Computed values

According to ωB97M-V/SMD//B3LYP-D4, the second transition structure for HO2⁻ oxidation of the Ga-As bond in water, Ga(OH)2(H2O)-AsH2 cluster representing GaAs (3 further explicit waters, etchant at 1 mol/L, multistep oxidation; at this point: H transfer) has a Ga–As(leaving group) Wiberg bond index of 0.56, a central Ga atomic charge (IAO) of 1.18 e and an IAO-derived partial atomic charge on the As being displaced of 0.79 e.